Relaxed structures from a DFT study of a vacancy of Mo beside O on Se's site in free-standing monolayer 2H-MoSe2

They can include metastable forms and reference structures, such as a clean host or a free molecule. Learned potentials proposed many of the starting structures, and made any amorphous part.

A slab (Mo35OSe71, charge +1, net moment 1 μB), relaxed in r2SCAN+rVV10:
107
Lattice="19.822 0 0 -9.911 17.1663 0 0 0 19" pbc="T T F"
Se -0.001 2.164 7.647
Se -1.679 4.88 7.921
Se 1.676 4.879 7.921
Se 3.209 1.899 7.977
Se 6.565 1.901 8.022
Se 9.91 1.904 8.032
Se 13.256 1.901 8.023
Se 16.61 1.898 7.979
Se 8.254 4.741 8.026
Se 11.567 4.741 8.027
Se 4.949 4.755 7.995
Se 14.872 4.754 7.997
Se 6.604 7.604 8.02
Se 9.91 7.589 8.028
Se 13.217 7.603 8.02
Se -3.317 7.67 7.99
Se -0.001 7.719 7.957
Se 3.315 7.67 7.989
Se 8.253 10.44 8.023
Se 11.567 10.439 8.023
Se -4.967 10.498 8.018
Se -1.662 10.54 8.006
Se 1.66 10.54 8.006
Se 4.965 10.498 8.018
Se -6.629 13.331 8.001
Se 6.626 13.332 8.001
Se 9.91 13.256 7.992
Se -3.328 13.378 8.023
Se -0.001 13.391 8.022
Se 3.326 13.378 8.024
Se -5.043 16.214 8.015
Se -1.679 16.234 8.031
Se 1.677 16.234 8.032
Se 5.042 16.214 8.016
Se -8.485 16.2 8.096
Se 8.484 16.2 8.099
Mo -1.487 2.944 9.515
Mo 1.484 2.944 9.515
Mo -3.309 5.751 9.635
Mo -0.001 5.797 9.582
Mo 3.308 5.751 9.634
Mo -1.654 8.619 9.646
Mo 1.652 8.619 9.646
Mo -6.751 17.144 9.647
Mo 6.541 0.005 9.677
Mo 9.91 0.007 9.686
Mo 13.279 0.005 9.677
Mo 4.874 2.849 9.653
Mo 8.233 2.843 9.685
Mo 11.587 2.843 9.686
Mo 14.946 2.848 9.654
Mo 6.59 5.694 9.674
Mo 9.91 5.688 9.687
Mo 13.23 5.694 9.675
Mo 8.253 8.542 9.684
Mo 11.567 8.542 9.684
Mo -4.958 8.585 9.671
Mo 4.956 8.585 9.67
Mo 6.622 11.431 9.68
Mo 9.91 11.382 9.682
Mo 13.198 11.431 9.68
Mo -3.32 11.465 9.673
Mo -0.001 11.478 9.668
Mo 3.318 11.465 9.673
Mo 8.299 14.216 9.671
Mo 11.52 14.217 9.671
Mo -5.01 14.313 9.673
Mo -1.67 14.327 9.68
Mo 1.668 14.327 9.68
Mo 5.008 14.313 9.674
Mo 6.749 17.143 9.651
O -0.002 2.229 10.531
Se 3.091 1.923 11.248
Se -1.608 4.791 11.246
Se 1.607 4.791 11.245
Se -8.514 16.241 11.212
Se 8.509 16.24 11.217
Se 6.531 1.908 11.326
Se 9.91 1.904 11.342
Se 13.289 1.908 11.327
Se 16.73 1.923 11.25
Se 4.907 4.749 11.314
Se 8.241 4.744 11.342
Se 11.579 4.744 11.342
Se 14.913 4.749 11.315
Se -3.29 7.64 11.311
Se 3.288 7.639 11.311
Se 6.589 7.599 11.335
Se 9.91 7.591 11.344
Se 13.231 7.599 11.335
Se -0.001 7.657 11.29
Se 8.251 10.442 11.342
Se 11.569 10.442 11.343
Se -4.959 10.49 11.333
Se -1.655 10.514 11.32
Se 1.653 10.514 11.32
Se 4.957 10.49 11.333
Se -6.63 13.343 11.35
Se -3.333 13.375 11.33
Se -0.001 13.379 11.331
Se 3.33 13.375 11.33
Se -5.07 16.229 11.316
Se -1.687 16.233 11.332
Se 1.685 16.233 11.333
Se 5.067 16.229 11.318
Se 6.628 13.342 11.35
Se 9.91 13.266 11.353

A slab (Mo35OSe71, charge +1, net moment 3 μB), relaxed in r2SCAN+rVV10:
107
Lattice="19.822 0 0 -9.911 17.1663 0 0 0 19" pbc="T T F"
Se -0.002 2.068 7.673
Se -1.674 4.822 7.906
Se 1.671 4.821 7.906
Se -0.001 7.676 7.936
Se 3.247 1.901 7.98
Se 6.588 1.91 8.005
Se 9.909 1.912 8.014
Se 13.231 1.911 8.004
Se 16.571 1.902 7.977
Se 4.962 4.755 7.978
Se 8.26 4.756 8.006
Se 11.56 4.756 8.006
Se 14.858 4.755 7.978
Se -3.316 7.645 7.963
Se 3.314 7.645 7.963
Se 6.61 7.616 7.991
Se 9.91 7.611 8
Se 13.209 7.616 7.992
Se -4.959 10.49 7.985
Se -1.657 10.513 7.975
Se 1.653 10.512 7.974
Se 4.956 10.489 7.983
Se 8.258 10.47 7.991
Se 11.562 10.471 7.992
Se -6.6 13.344 7.975
Se 6.597 13.342 7.971
Se 9.912 13.327 7.974
Se -3.305 13.361 7.993
Se -0.002 13.371 7.992
Se 3.301 13.361 7.991
Se -8.29 16.218 8.024
Se -4.95 16.209 7.982
Se -1.656 16.226 8.008
Se 1.652 16.226 8.006
Se 4.946 16.209 7.977
Se 8.277 16.211 8.004
Mo -1.507 2.913 9.531
Mo 1.505 2.914 9.534
Mo 4.906 2.857 9.644
Mo 14.914 2.857 9.642
Mo -3.308 5.727 9.613
Mo -0.001 5.75 9.566
Mo 3.306 5.727 9.613
Mo -1.654 8.592 9.618
Mo 1.651 8.592 9.618
Mo 4.954 8.579 9.639
Mo 14.866 8.58 9.64
Mo -3.309 11.447 9.643
Mo 3.306 11.447 9.642
Mo 6.608 11.436 9.643
Mo 9.91 11.432 9.647
Mo 13.212 11.437 9.645
Mo -0.001 11.454 9.638
Mo -4.967 14.311 9.648
Mo 4.964 14.31 9.643
Mo 8.261 14.261 9.634
Mo 11.559 14.261 9.64
Mo -6.622 17.13 9.634
Mo 6.621 17.129 9.628
Mo 6.59 0.007 9.662
Mo 9.91 0.009 9.668
Mo 13.23 0.007 9.659
Mo 8.244 2.856 9.669
Mo 11.575 2.856 9.669
Mo 6.597 5.711 9.653
Mo 9.91 5.712 9.665
Mo 13.223 5.71 9.653
Mo 8.256 8.569 9.654
Mo 11.563 8.569 9.654
Mo -1.656 14.313 9.656
Mo 1.653 14.313 9.654
O -0.001 2.185 10.514
Se 3.14 1.916 11.248
Se 16.68 1.914 11.245
Se -1.614 4.769 11.239
Se 1.611 4.771 11.24
Se -8.352 16.254 11.181
Se 8.361 16.259 11.163
Se 6.559 1.915 11.316
Se 9.91 1.912 11.327
Se 13.261 1.914 11.314
Se 4.922 4.762 11.298
Se 8.247 4.765 11.321
Se 11.573 4.765 11.321
Se 14.898 4.76 11.298
Se -3.292 7.623 11.284
Se -0.001 7.63 11.261
Se 3.289 7.624 11.283
Se 6.596 7.621 11.308
Se 9.91 7.621 11.317
Se 13.224 7.62 11.308
Se -4.955 10.485 11.302
Se -1.652 10.489 11.291
Se 1.65 10.489 11.29
Se 4.953 10.486 11.301
Se 8.254 10.479 11.306
Se 11.564 10.479 11.307
Se -6.608 13.345 11.31
Se 6.606 13.346 11.306
Se 9.908 13.342 11.31
Se -3.311 13.351 11.306
Se -0.001 13.353 11.308
Se 3.31 13.352 11.303
Se -4.977 16.211 11.315
Se -1.662 16.218 11.318
Se 1.661 16.218 11.317
Se 4.976 16.212 11.31

A slab (Mo35OSe71, charge +1, net moment 1 μB), relaxed in r2SCAN+rVV10:
107
Lattice="19.822 0 0 -9.911 17.1663 0 0 0 19" pbc="T T F"
Se 0.006 0.311 7.616
Se -8.027 16.046 7.674
Se 8.031 16.051 7.686
Se -6.572 13.304 7.926
Se 6.573 13.309 7.932
Se 9.911 13.307 7.92
Se -4.912 16.22 7.935
Se 4.912 16.221 7.94
Se 3.168 1.949 8.023
Se 6.584 1.927 7.977
Se 9.91 1.918 7.984
Se 13.238 1.928 7.98
Se 16.655 1.945 8.032
Se -1.635 4.762 8.011
Se 1.63 4.758 8.011
Se 4.944 4.771 8.001
Se 8.256 4.771 7.989
Se 11.566 4.77 7.99
Se 14.879 4.771 8.003
Se -3.299 7.625 8.002
Se 0 7.615 8.022
Se 3.298 7.625 8.002
Se 6.602 7.621 7.991
Se 9.91 7.618 7.989
Se 13.219 7.62 7.991
Se -4.942 10.469 7.978
Se -1.646 10.478 7.994
Se 1.647 10.478 7.995
Se 4.944 10.471 7.981
Se 8.256 10.465 7.973
Se 11.566 10.463 7.969
Se -3.29 13.342 7.968
Se 0 13.346 7.98
Se 3.291 13.342 7.971
Se -1.642 16.219 7.972
Se 1.641 16.219 7.973
Mo 6.61 0.01 9.622
Mo 9.909 0.006 9.635
Mo 13.209 0.01 9.624
Mo 4.925 2.86 9.644
Mo 8.247 2.862 9.641
Mo 11.572 2.862 9.642
Mo 14.895 2.862 9.648
Mo 9.91 5.717 9.649
Mo 8.258 8.576 9.644
Mo 11.563 8.576 9.643
Mo -3.304 11.442 9.638
Mo 0 11.445 9.649
Mo 3.304 11.442 9.64
Mo 6.605 11.434 9.623
Mo 9.914 11.439 9.617
Mo 13.217 11.43 9.619
Mo -4.956 14.309 9.604
Mo -1.652 14.31 9.631
Mo 1.65 14.31 9.632
Mo 4.955 14.311 9.609
Mo 8.255 14.26 9.567
Mo 11.574 14.26 9.564
Mo -6.582 17.136 9.593
Mo 6.578 17.131 9.606
Mo -1.56 2.966 9.733
Mo 1.548 2.951 9.723
Mo -3.3 5.731 9.666
Mo -0.001 5.715 9.695
Mo 3.298 5.727 9.663
Mo 6.604 5.72 9.652
Mo 13.217 5.72 9.653
Mo -1.655 8.581 9.667
Mo 1.654 8.581 9.668
Mo 4.955 8.578 9.653
Mo 14.867 8.579 9.652
O -0.01 2.073 10.324
Se -8.378 16.288 10.985
Se 8.355 16.287 11.018
Se 3.226 1.877 11.282
Se 6.585 1.907 11.294
Se 9.909 1.91 11.295
Se 13.234 1.908 11.296
Se 16.588 1.874 11.289
Se 4.955 4.756 11.307
Se 8.258 4.762 11.306
Se 11.563 4.762 11.307
Se 14.865 4.758 11.31
Se -3.315 7.639 11.325
Se 0 7.644 11.335
Se 3.313 7.635 11.324
Se 6.611 7.627 11.31
Se 9.911 7.627 11.305
Se 13.211 7.628 11.309
Se -4.962 10.497 11.297
Se -1.657 10.503 11.31
Se 1.656 10.502 11.311
Se 4.962 10.497 11.298
Se 8.262 10.498 11.287
Se 11.563 10.496 11.287
Se -6.617 13.36 11.257
Se -3.315 13.361 11.279
Se -0.001 13.363 11.295
Se 3.312 13.361 11.281
Se 6.62 13.366 11.261
Se 9.913 13.379 11.252
Se -4.958 16.21 11.269
Se -1.658 16.22 11.289
Se 1.653 16.22 11.29
Se 4.949 16.209 11.276
Se -1.669 4.784 11.384
Se 1.665 4.773 11.374

A slab (Mo35OSe71, charge +1, net moment 3 μB), relaxed in HSE06:
107
Lattice="19.6876 0 0 -9.8438 17.05 0 0 0 19" pbc="T T F"
Se 0 2.079 7.68
Se -1.663 4.803 7.914
Se 1.664 4.803 7.914
Se -0.001 7.63 7.943
Se 3.231 1.891 7.985
Se 6.55 1.899 8.01
Se 9.844 1.9 8.017
Se 13.139 1.898 8.01
Se 16.459 1.889 7.984
Se 4.931 4.729 7.98
Se 8.206 4.728 8.01
Se 11.483 4.727 8.011
Se 14.758 4.727 7.981
Se -3.293 7.596 7.973
Se 3.292 7.597 7.972
Se 6.567 7.568 7.999
Se 9.844 7.564 8.007
Se 13.121 7.567 7.999
Se -4.923 10.419 7.994
Se -1.644 10.442 7.984
Se 1.642 10.442 7.984
Se 4.922 10.418 7.993
Se 8.202 10.402 8.004
Se 11.486 10.402 8.005
Se 6.547 13.248 7.981
Se 9.844 13.237 7.995
Se -6.548 13.251 7.983
Se -3.279 13.268 8.004
Se -0.001 13.278 7.999
Se 3.277 13.267 8.003
Se -4.892 16.092 7.98
Se -1.638 16.115 8.013
Se 1.637 16.115 8.012
Se 4.891 16.091 7.978
Se -8.216 16.114 8.08
Se 8.211 16.106 8.072
Mo -1.489 2.908 9.528
Mo 1.492 2.91 9.529
Mo 4.881 2.847 9.639
Mo 14.809 2.844 9.639
Mo -3.287 5.691 9.613
Mo 0.001 5.722 9.568
Mo 3.288 5.692 9.613
Mo -4.922 8.523 9.642
Mo -1.64 8.536 9.62
Mo 1.639 8.536 9.62
Mo 4.921 8.523 9.641
Mo -6.557 11.359 9.65
Mo -3.284 11.368 9.646
Mo -0.001 11.377 9.641
Mo 3.283 11.367 9.645
Mo 6.556 11.358 9.649
Mo -6.524 17.013 9.634
Mo 6.525 17.01 9.632
Mo 6.553 0.006 9.66
Mo 9.844 0.01 9.667
Mo 13.134 0.004 9.659
Mo 8.193 2.84 9.666
Mo 11.496 2.839 9.665
Mo 6.554 5.674 9.65
Mo 9.845 5.676 9.663
Mo 13.135 5.674 9.651
Mo 8.201 8.512 9.656
Mo 11.487 8.512 9.656
Mo 9.843 11.352 9.655
Mo 8.189 14.142 9.651
Mo 11.498 14.143 9.653
Mo -4.926 14.215 9.651
Mo -1.64 14.216 9.657
Mo 1.639 14.216 9.656
Mo 4.925 14.214 9.65
O 0.005 2.195 10.52
Se 8.272 16.142 11.144
Se 3.131 1.909 11.232
Se 16.56 1.905 11.23
Se -1.602 4.745 11.233
Se 1.603 4.747 11.233
Se -8.262 16.137 11.157
Se 6.521 1.907 11.304
Se 9.844 1.902 11.318
Se 13.169 1.905 11.303
Se 4.894 4.732 11.29
Se 8.194 4.735 11.312
Se 11.495 4.734 11.312
Se 14.795 4.729 11.29
Se -3.269 7.573 11.278
Se 0 7.581 11.259
Se 3.268 7.574 11.277
Se 6.552 7.569 11.301
Se 9.844 7.57 11.311
Se 13.136 7.568 11.302
Se -4.917 10.411 11.299
Se -1.639 10.417 11.288
Se 1.637 10.417 11.287
Se 4.916 10.411 11.299
Se 8.196 10.406 11.303
Se 11.491 10.406 11.304
Se -6.547 13.247 11.316
Se 6.547 13.247 11.315
Se 9.843 13.245 11.313
Se -3.282 13.259 11.301
Se -0.001 13.262 11.305
Se 3.281 13.259 11.3
Se -4.919 16.098 11.32
Se -1.645 16.109 11.312
Se 1.644 16.109 11.311
Se 4.92 16.096 11.318

A slab (Mo35OSe71, charge +1, net moment 1 μB), relaxed in HSE06:
107
Lattice="19.6876 0 0 -9.8438 17.05 0 0 0 19" pbc="T T F"
Se 0 1.961 7.732
Se -1.654 4.78 7.905
Se 1.654 4.78 7.905
Se -3.287 7.589 7.938
Se 0 7.617 7.917
Se 3.288 7.589 7.938
Se -4.918 10.413 7.944
Se -1.642 10.436 7.941
Se 1.642 10.436 7.941
Se 4.918 10.413 7.944
Se 8.197 10.397 7.939
Se 11.491 10.397 7.939
Se -6.528 13.232 7.913
Se 6.528 13.232 7.913
Se 9.844 13.237 7.892
Se -3.275 13.269 7.946
Se 0 13.277 7.95
Se 3.275 13.269 7.946
Se -8.193 16.074 7.929
Se -4.923 16.107 7.938
Se 4.923 16.107 7.938
Se 8.194 16.074 7.93
Se 3.215 1.896 7.966
Se 6.54 1.904 7.964
Se 9.844 1.904 7.97
Se 13.148 1.904 7.965
Se 16.473 1.895 7.967
Se 4.923 4.727 7.95
Se 8.202 4.729 7.966
Se 11.486 4.728 7.966
Se 14.765 4.727 7.95
Se 6.562 7.564 7.955
Se 9.844 7.56 7.958
Se 13.126 7.564 7.955
Se -1.641 16.118 7.958
Se 1.642 16.118 7.958
Mo -1.487 2.89 9.534
Mo 1.488 2.89 9.533
Mo -8.186 14.183 9.537
Mo 8.186 14.183 9.537
Mo 6.548 0.008 9.604
Mo 9.844 0.009 9.613
Mo 13.139 0.007 9.605
Mo 4.877 2.842 9.608
Mo 8.19 2.84 9.619
Mo 11.498 2.84 9.619
Mo 14.812 2.842 9.609
Mo -3.284 5.69 9.586
Mo 0 5.718 9.555
Mo 3.284 5.69 9.586
Mo 6.555 5.675 9.611
Mo 9.844 5.675 9.617
Mo 13.133 5.675 9.611
Mo -4.922 8.524 9.6
Mo -1.64 8.537 9.585
Mo 1.64 8.537 9.585
Mo 4.922 8.523 9.6
Mo 8.202 8.516 9.603
Mo 11.486 8.516 9.603
Mo -3.284 11.373 9.595
Mo 0 11.378 9.595
Mo 3.284 11.372 9.595
Mo 6.564 11.361 9.59
Mo 9.844 11.36 9.575
Mo 13.124 11.361 9.589
Mo -4.928 14.211 9.589
Mo -1.643 14.218 9.603
Mo 1.643 14.218 9.603
Mo 4.928 14.211 9.589
Mo -6.582 17.018 9.604
Mo 6.582 17.018 9.605
O 0 2.216 10.559
Se -8.3 16.151 11.118
Se 8.3 16.151 11.119
Se 3.139 1.906 11.22
Se 16.549 1.906 11.22
Se -1.606 4.75 11.222
Se 1.607 4.749 11.222
Se -3.272 7.58 11.243
Se 0 7.589 11.231
Se 3.272 7.579 11.243
Se -4.924 10.422 11.246
Se -1.641 10.426 11.243
Se 1.641 10.426 11.243
Se 4.924 10.422 11.246
Se 8.209 10.42 11.241
Se 11.479 10.42 11.241
Se -6.572 13.269 11.234
Se -3.288 13.266 11.246
Se 3.288 13.266 11.246
Se 6.573 13.269 11.235
Se 9.844 13.278 11.196
Se 6.524 1.898 11.261
Se 9.844 1.898 11.267
Se 13.164 1.898 11.261
Se 4.898 4.732 11.256
Se 8.196 4.733 11.268
Se 11.492 4.733 11.268
Se 14.79 4.732 11.256
Se 6.558 7.574 11.257
Se 9.844 7.575 11.259
Se 13.13 7.574 11.257
Se 0 13.269 11.251
Se -4.933 16.096 11.252
Se -1.649 16.11 11.257
Se 1.649 16.11 11.257
Se 4.933 16.096 11.252

A slab (Mo35OSe71, net moment 2 μB), relaxed in HSE06:
107
Lattice="19.6876 0 0 -9.8438 17.05 0 0 0 19" pbc="T T F"
Se -0.001 2.137 7.676
Se -1.666 4.831 7.93
Se 1.666 4.831 7.93
Se 3.197 1.878 7.992
Se 6.53 1.892 8.017
Se 9.844 1.895 8.026
Se 13.157 1.892 8.016
Se 16.49 1.878 7.993
Se 4.918 4.724 7.997
Se 8.2 4.72 8.022
Se 11.487 4.72 8.022
Se 14.769 4.724 7.997
Se -3.293 7.61 7.99
Se 3.293 7.609 7.99
Se 6.562 7.562 8.018
Se 9.844 7.554 8.025
Se 13.125 7.563 8.018
Se 0 7.651 7.959
Se -4.926 10.423 8.012
Se 4.926 10.423 8.012
Se 8.199 10.391 8.021
Se 11.488 10.391 8.021
Se -1.646 10.454 8.001
Se 1.646 10.454 8.001
Se -6.564 13.241 8.005
Se 6.564 13.241 8.005
Se 9.843 13.214 8
Se -3.289 13.273 8.014
Se 0 13.285 8.013
Se 3.289 13.273 8.015
Se -8.303 16.083 8.049
Se -4.954 16.095 8.008
Se -1.652 16.115 8.02
Se 1.651 16.115 8.02
Se 4.953 16.096 8.008
Se 8.302 16.083 8.05
Mo -1.481 2.921 9.525
Mo 1.479 2.921 9.526
Mo 4.858 2.833 9.646
Mo 14.83 2.833 9.646
Mo -3.287 5.708 9.629
Mo 0 5.748 9.582
Mo 3.286 5.707 9.629
Mo -1.641 8.551 9.638
Mo 1.64 8.55 9.638
Mo -6.635 17 9.648
Mo 6.635 17 9.649
Mo 6.531 0.003 9.663
Mo 9.844 0.004 9.67
Mo 13.155 0.003 9.663
Mo 8.183 2.831 9.672
Mo 11.504 2.831 9.672
Mo 6.549 5.664 9.664
Mo 9.844 5.663 9.675
Mo 13.138 5.665 9.664
Mo -4.921 8.527 9.66
Mo 4.92 8.527 9.66
Mo 8.2 8.501 9.673
Mo 11.487 8.501 9.673
Mo 9.844 11.334 9.669
Mo -3.287 11.377 9.661
Mo 0 11.387 9.656
Mo 3.287 11.377 9.661
Mo 6.563 11.353 9.669
Mo 13.124 11.353 9.668
Mo -4.94 14.208 9.662
Mo -1.648 14.219 9.665
Mo 1.647 14.219 9.665
Mo 4.939 14.208 9.662
Mo 8.218 14.156 9.657
Mo 11.469 14.156 9.657
O -0.001 2.227 10.536
Se 3.094 1.901 11.236
Se 16.593 1.902 11.236
Se -1.601 4.758 11.241
Se 1.601 4.757 11.241
Se -8.312 16.119 11.246
Se 8.31 16.119 11.247
Se 6.502 1.896 11.307
Se 9.844 1.894 11.319
Se 13.185 1.896 11.307
Se 4.883 4.719 11.298
Se 8.189 4.721 11.321
Se 11.498 4.721 11.321
Se 14.804 4.719 11.298
Se -3.268 7.584 11.296
Se 0 7.597 11.277
Se 3.268 7.583 11.296
Se 6.549 7.559 11.316
Se 9.844 7.556 11.324
Se 13.138 7.559 11.316
Se -4.918 10.417 11.316
Se -1.64 10.431 11.303
Se 1.639 10.431 11.303
Se 4.918 10.417 11.316
Se 8.198 10.395 11.321
Se 11.489 10.395 11.322
Se 9.844 13.228 11.319
Se -6.568 13.254 11.322
Se -3.291 13.271 11.313
Se 0 13.275 11.312
Se 3.291 13.271 11.313
Se 6.567 13.254 11.322
Se -4.968 16.105 11.306
Se -1.658 16.114 11.313
Se 1.657 16.114 11.313
Se 4.967 16.106 11.306

A slab (Mo35OSe71), relaxed in HSE06:
107
Lattice="19.6876 0 0 -9.8438 17.05 0 0 0 19" pbc="T T F"
Se -0.001 2.23 7.619
Se -1.668 4.874 7.925
Se 1.668 4.874 7.925
Se 3.171 1.881 7.986
Se 6.509 1.883 8.038
Se 9.843 1.886 8.049
Se 13.178 1.883 8.037
Se 16.515 1.881 7.986
Se 4.908 4.721 8.011
Se 8.195 4.703 8.043
Se 11.492 4.703 8.043
Se 14.778 4.721 8.01
Se 6.556 7.549 8.039
Se 9.843 7.529 8.046
Se 13.131 7.549 8.038
Se -3.294 7.631 8.005
Se 3.294 7.631 8.005
Se 0 7.689 7.97
Se -4.935 10.432 8.035
Se 4.935 10.433 8.037
Se 8.195 10.357 8.046
Se 11.492 10.357 8.045
Se -1.652 10.483 8.025
Se 1.652 10.483 8.025
Se 9.844 13.126 8.001
Se -6.61 13.245 8.031
Se 6.609 13.244 8.032
Se -3.317 13.294 8.045
Se 0 13.309 8.042
Se 3.318 13.294 8.046
Se -5.043 16.104 8.04
Se 5.044 16.104 8.04
Se -8.505 16.094 8.12
Se -1.678 16.126 8.053
Se 1.677 16.126 8.053
Se 8.508 16.093 8.123
Mo -1.477 2.951 9.503
Mo 1.476 2.951 9.503
Mo -3.283 5.724 9.639
Mo 3.283 5.724 9.64
Mo 0 5.779 9.582
Mo 6.476 0.004 9.687
Mo 9.844 0.006 9.695
Mo 13.211 0.004 9.686
Mo 4.829 2.827 9.657
Mo 8.173 2.817 9.693
Mo 11.514 2.817 9.693
Mo 14.857 2.827 9.656
Mo 6.54 5.649 9.682
Mo 9.843 5.64 9.696
Mo 13.147 5.649 9.682
Mo -4.922 8.532 9.68
Mo 4.922 8.532 9.681
Mo 8.197 8.471 9.696
Mo 11.49 8.471 9.695
Mo -1.642 8.574 9.654
Mo 1.642 8.574 9.655
Mo 6.576 11.349 9.694
Mo 9.844 11.282 9.696
Mo 13.112 11.349 9.693
Mo -3.302 11.393 9.685
Mo 0 11.41 9.68
Mo 3.301 11.393 9.686
Mo 8.304 14.099 9.686
Mo 11.385 14.099 9.687
Mo -4.99 14.218 9.687
Mo -1.663 14.233 9.692
Mo 1.663 14.233 9.692
Mo 4.99 14.219 9.688
Mo -6.76 17.02 9.654
Mo 6.76 17.02 9.655
O -0.001 2.223 10.488
Se 3.043 1.911 11.238
Se 16.643 1.913 11.238
Se -1.594 4.772 11.237
Se 1.593 4.772 11.237
Se -8.519 16.121 11.227
Se 8.516 16.124 11.229
Se 6.472 1.893 11.324
Se 9.844 1.888 11.341
Se 13.215 1.893 11.324
Se 4.865 4.713 11.311
Se 8.181 4.704 11.341
Se 11.506 4.704 11.34
Se 14.822 4.713 11.31
Se 6.54 7.541 11.336
Se 9.844 7.528 11.347
Se 13.148 7.541 11.335
Se -3.265 7.595 11.312
Se 0 7.618 11.289
Se 3.264 7.595 11.313
Se -4.926 10.421 11.339
Se 4.926 10.422 11.34
Se 8.191 10.357 11.347
Se 11.497 10.357 11.346
Se -1.644 10.452 11.323
Se 1.644 10.453 11.323
Se -6.608 13.251 11.349
Se -3.32 13.291 11.333
Se 0 13.297 11.335
Se 3.32 13.291 11.333
Se 6.609 13.253 11.349
Se -5.072 16.125 11.314
Se -1.686 16.127 11.331
Se 1.686 16.127 11.331
Se 5.071 16.125 11.314
Se 9.844 13.134 11.381

A slab (Mo35OSe71, net moment 4 μB), relaxed in HSE06:
107
Lattice="19.6876 0 0 -9.8438 17.05 0 0 0 19" pbc="T T F"
Se 0.028 2.012 7.686
Se 3.268 1.909 7.945
Se -1.651 4.771 7.907
Se 1.666 4.789 7.903
Se 0.001 7.618 7.929
Se 6.56 1.902 7.991
Se 9.851 1.899 8
Se 13.15 1.893 8
Se 16.483 1.873 7.996
Se 4.935 4.742 7.965
Se 8.21 4.731 7.993
Se 11.488 4.725 7.995
Se 14.766 4.721 7.964
Se -3.287 7.587 7.955
Se 3.29 7.594 7.957
Se 6.568 7.573 7.984
Se 9.846 7.567 7.99
Se 13.125 7.567 7.98
Se -4.923 10.419 7.971
Se -1.643 10.437 7.963
Se 1.639 10.437 7.967
Se 4.916 10.416 7.978
Se 8.2 10.41 7.988
Se 11.483 10.409 7.984
Se 6.531 13.244 7.965
Se -6.55 13.256 7.954
Se -3.279 13.269 7.979
Se -0.003 13.275 7.98
Se 3.27 13.263 7.989
Se 9.84 13.256 7.987
Se -8.229 16.127 8.032
Se -4.902 16.099 7.953
Se -1.637 16.114 7.988
Se 1.636 16.112 7.998
Se 4.884 16.082 7.97
Se 8.193 16.099 8.074
Mo -1.445 2.89 9.544
Mo 1.543 2.883 9.504
Mo 3.319 0.012 9.594
Mo 6.556 0 9.633
Mo 9.841 0.007 9.648
Mo 8.201 2.842 9.646
Mo 11.502 2.837 9.649
Mo 14.815 2.847 9.627
Mo 4.891 2.856 9.617
Mo 0.002 5.715 9.557
Mo 3.289 5.696 9.599
Mo 6.561 5.679 9.634
Mo 9.849 5.678 9.644
Mo 13.14 5.673 9.632
Mo 16.404 5.683 9.596
Mo -4.918 8.523 9.619
Mo -1.637 8.533 9.601
Mo 1.638 8.533 9.604
Mo 4.918 8.523 9.626
Mo 8.203 8.518 9.638
Mo 11.49 8.516 9.634
Mo -6.557 11.366 9.624
Mo -3.283 11.368 9.621
Mo -0.004 11.374 9.621
Mo 3.276 11.363 9.63
Mo 6.548 11.356 9.634
Mo 9.844 11.357 9.635
Mo 8.156 14.133 9.642
Mo -8.175 14.163 9.624
Mo -4.931 14.215 9.621
Mo -1.642 14.216 9.633
Mo 1.632 14.211 9.64
Mo 4.911 14.205 9.64
Mo 3.286 17.047 9.648
Mo 6.51 16.992 9.631
O -0.01 2.144 10.493
Se -8.299 16.164 11.104
Se 3.163 1.908 11.217
Se 16.562 1.895 11.224
Se -1.597 4.741 11.225
Se 1.61 4.728 11.217
Se 0 7.576 11.242
Se 8.239 16.111 11.154
Se 6.528 1.902 11.278
Se 9.848 1.9 11.298
Se 13.173 1.903 11.288
Se 4.899 4.739 11.272
Se 8.199 4.736 11.293
Se 11.5 4.735 11.291
Se 14.8 4.73 11.274
Se -3.267 7.57 11.255
Se 3.267 7.573 11.263
Se 6.555 7.573 11.283
Se 9.849 7.575 11.289
Se 13.139 7.571 11.279
Se -4.918 10.415 11.273
Se -1.643 10.416 11.265
Se 1.631 10.413 11.269
Se 4.91 10.407 11.283
Se 8.199 10.412 11.284
Se 11.493 10.414 11.28
Se 6.529 13.234 11.309
Se -6.548 13.258 11.287
Se -3.288 13.263 11.272
Se -0.009 13.259 11.284
Se 3.268 13.251 11.286
Se 9.852 13.262 11.283
Se -4.94 16.107 11.28
Se -1.651 16.107 11.289
Se 1.636 16.105 11.296
Se 4.904 16.084 11.314
